Calculations on ZnAl$_2$TeSe$_3$ [No. 1] with r²SCAN+rVV10 yield an elastic constant C$_{45}$ of -0.8 GPa, an elastic constant C$_{46}$ of 0.2 GPa and an elastic constant C$_{56}$ of 1.1 GPa.
With r²SCAN+rVV10, we obtain for SrB2Se4 [R-3] an elastic constant C$_{11}$ of 74.2 GPa, an elastic constant C$_{12}$ of 34.9 GPa, an elastic constant C$_{13}$ of 12.0 GPa, an elastic constant C$_{33}$ of 27.8 GPa, an elastic constant C$_{44}$ of 3.5 GPa and an elastic constant C$_{14}$ of -1.9 GPa.